Calculated properties

r2SCAN gives one F atom replacing one O atom in a-InGaZnO$_{4}$ (O site with Ga–O = 1.82 Å, Zn–O = 2.01 Å and In–O = 2.11 Å before defect formation) (remark: a learned potential made the glass; not checked against measurements; one site in one model) an energy of reaction of ½F$_{2}$ with the oxygen vacancy of charge 0 to give a filled site of charge +1 (Fermi level at the bottom of the conduction band, negative if energetically favourable) of -4.43 eV and an energy of reaction of ½F$_{2}$ with the oxygen vacancy of charge +2 to give a filled site of charge +1 (Fermi level at the bottom of the conduction band, negative if energetically favourable) of -4.61 eV.